First-principles data

r2SCAN meta-GGA gives monoclinic digallium trisulfide (space group Cc) a lowest optical phonon at the zone centre (negative if imaginary) of 73.88 cm⁻¹, a mean electronic relative permittivity of 5.461 and a long-wavelength refractive index (mean over directions) of 2.337. When Ga2S3 (γ, F-43m) is measured, the electronic permittivity is 5.8 (298 K, infrared reflectivity).